{"formula": "HfSiC2", "sg": "P3m1", "xc": "GGA-PBEsol", "bulk modulus K [GPa]": 175}
{"formula": "hexagonal CrLaGe3", "sg": "P6_3/mmc", "case": "no spin", "xc": "GGA-PBEsol", "remark": "doubtful: it includes the strain energy of another functional's geometry", "energy relative to the FM-initialized state [meV per Cr atom]": 109.4}